Computed values

DFT-r2SCAN predicts that Ca2BiO6As (space group Cmc2_1) has a quadrupole coupling size (Bi) of 334 MHz, a highest NQR line (Bi) of 55.3 MHz, a field gradient Vzz (As) of 1.35 ×10²¹ V/m², a field gradient's asymmetry (As) of 0.33, a quadrupole coupling size (As) of 10.2 MHz and a highest NQR line (As) of 5.18 MHz. DFT-r2SCAN predicts that Cu2Hf (space group I4/mmm) has a quadrupole coupling size (Cu) of 15.6 MHz and a highest NQR line (Cu) of 7.78 MHz.